Computed values

Q: What does harmonic transition-state theory on RPBE//rev-vdW-DF2 give for loss of one Cl atom from adsorbed SiCl3N(CH3)2 to the surface, forming SiCl2N(CH3)2* and Cl*, on Si-terminated CoSi2(111) (remark: the reactant is unbound in this method, so this means little)?
A: The lg(k_fwd/s⁻¹) at 200 °C is -2.5, the lg(k_fwd/s⁻¹) at 300 °C is -0.1 and the lg(k_fwd/s⁻¹) at 400 °C is 1.6.

Q: What does LAK on r2SCAN geometries give for an O atom (bonded to 2 In and 1 Ga at 1.83 to 2.15 Å) in amorphous In-Ga-Zn oxide (In:Ga:Zn = 2:1:1) (defect-free, quenched sample 7) (remark: such values missed their lab check; a learned potential made the glass)?
A: The ¹⁷O NMR quadrupolar coupling parameter C_Q is 4.25 MHz.

Q: What does RPBE//rev-vdW-DF2 give for the decomposition of adsorbed star-like C4 to adsorbed CCC and an adsorbed C atom over Al-terminated RuAl(100) (star-C4: three bare carbon atoms around a fourth) (remark: not checked against measurements)?
A: The ΔE_rxn (species adsorbed separately) is -1.76 eV.

Q: What does PBE0-D3(BJ)/SMD//B3LYP-D4 with no outer waters and a literature proton hydration energy give for the acid dissociation [MoO2(H2PO4)2(H2O)2] ⇌ [MoO2(H2PO4)2(OH)(H2O)]⁻ + H⁺ in water (ligand, in any protonation state: phosphate) (remark: the same calculation in ωB97M-V/SMD missed its lab check; the method's mean absolute error on like measurements is 4.1 log units)?
A: The pK_a at 25 °C is -3.6.

Q: What does ωB97M-V//r2SCAN+rVV10 give for NH3 adsorbed on zinc-blende ZnS(110), with one H2S for each top Zn, a third of them split into SH and H (not dissociated, surface concentration 0.82E14 cm-2) (remark: not checked against measurements; the surface is metastable, as it has a lower form; at best metastable, as a reacted form is lower in r2SCAN+rVV10)?
A: The adsorption energy, defined as E(adsorbate/surface) − E(surface) − E(free adsorbate) is -0.38 eV.

Q: What does rev-vdW-DF2//r2SCAN+rVV10 give for the etch step (*Si)2(*SiF)SiF + F2(g) → (*Si)(*SiF)SiF2 + *SiF (F2 breaking the Si-Si back bond; biaxially strained by +2%) on silicon (100) surface in the 2×1 reconstruction with one fluorine atom at each end of every dimer (simulation cell of 1.23 nm²) (remark: not checked against measurements)?
A: The product energy relative to the separated reactants is -6.90 eV.

Q: What does PBEsol + defect scattering theory give for off-center O on the Ru site in Ru2Si (space group Pnma) (Ru 4c site with nearest-neighbor Si at 2.44 Å) (remark: not checked against measurements; another form has nearly the same energy)?
A: The isotropic average of the dilute-limit defect resistivity per at.% is 53.3 μΩ cm per at.%.

Q: What does binary-encounter-Bethe (BEB) theory on Hartree-Fock orbitals with an ωB97M-V threshold give for gaseous Mo(iPrCp)2H (name: hydridobis(isopropylcyclopentadienyl)molybdenum) (remark: not checked against measurements; Hartree-Fock's electronic state may differ from DFT's)?
A: The σ_max (total electron-impact ionization) is 43.1 Å² and the electron energy at the ionization cross section maximum is 73 eV.

Task: estimate the r2SCAN+rVV10 result for the reaction O-SiCl3* + H2O → O-SiCl2(OH)* + HCl (co-reactant's ligand exchange; following O-H* + SiCl4 → O-SiCl3* + HCl; the grafted Si is bonded to one O of the surface) on amorphous SiO2 with 4.1 OH/nm² (A = 1.45 nm² per surface cell) (remark: this method missed its lab check on barriers; a higher saddle may lie on the way; one patch of a glass that a learned potential made).
Answer: activation energy with respect to the adsorbed reactant 0.70 eV, energy of the transition state above the separated reactants 0.15 eV and activation energy of the reverse reaction starting from the adsorbed products 0.65 eV

Task: estimate the LAK on r2SCAN geometries result for an O atom (bonded to 2 Ga and 1 Zn; to 1 In, 2 Ga and 1 Zn without the defect; 2.62 Å from the defect) at an O vacancy (charge 0; the missing O was bonded to 2 Ga and 1 Zn; nearest metals Ga at 2.3 Å, Zn at 2.7 Å, Ga at 3.1 Å, Ga at 3.2 Å and Zn at 3.5 Å) in a-InGaZnO4 (remark: such values missed their lab check; a learned potential made the glass; includes a lasting rearrangement of the glass).
Answer: ¹⁷O NMR quadrupolar coupling parameter C_Q 4.89 MHz

Q: What does scalar-relativistic Hartree-Fock give for a free pair of neutral technetium and antimony atoms (most stable electronic state found, E = 0 for the dissociated atoms) (remark: not checked against measurements)?
A: The interaction potential at an internuclear distance of 1.4 Å is 54.10 eV, the interaction potential at an internuclear distance of 1.5 Å is 36.42 eV, the interaction potential at an internuclear distance of 1.6 Å is 24.60 eV, the interaction potential at an internuclear distance of 1.8 Å is 11.30 eV, the interaction potential at an internuclear distance of 2 Å is 4.846 eV and the interaction potential at an internuclear distance of 2.2 Å is 1.845 eV.

Q: What does DD-RSH-CAM give for Al on Mo's site in 2H-MoSe2 (space group P63/mmc) (remark: this method missed its lab check)?
A: The highest stable defect charge state is 0.00 e and the lower end of the stable charge-state range is -2 e.

Task: estimate the PBEsol on rescaled r2SCAN geometries (VASP) result for Ge-site P at the (111) ESF in Ge (space group Fd-3m) (charge state +1, relative to its bulk site) (remark: not checked against measurements).
Answer: site energy at 1.2 Å from the fault center (cubic stacking) -0.019 eV and site energy ΔE in a hexagonal (ABA) stacking environment, 2.0 Å from the central plane of the planar defect -0.023 eV

Q: What does r2SCAN with semicore states give for an O atom (bonded to 2 Ga and 1 Zn at 1.85 to 2.01 Å) in amorphous GaZnO_x (Ga/Zn = 2/1) (melt-quench model no. 2, without defects) (remark: such values missed their lab check; a learned potential made the glass)?
A: The ¹⁷O NMR quadrupolar coupling parameter C_Q is 4.85 MHz.

Task: estimate the vdW-DF2 result for HNEtMe adsorbed on bare Ir(111) (not dissociated, surface concentration 0.98E14 cm-2) (remark: the same calculation in r2SCAN+rVV10 missed its lab check).
Answer: adsorption energy, defined as E(adsorbate/surface) − E(surface) − E(free adsorbate) -1.09 eV

Task: estimate the HSE06-D3(BJ)//r2SCAN+rVV10 result for the reaction Hf(CF3COO)* + CF3COOH(g) → Hf(CF3COO)2* + H* (on O) at a top Hf atom (originally bonded to 6 O) on bare monoclinic HfO2(-111) (1.31 nm² cell) (remark: not checked against measurements; a state may be metastable).
Answer: ligand uptake energy (negative = exothermic) -1.89 eV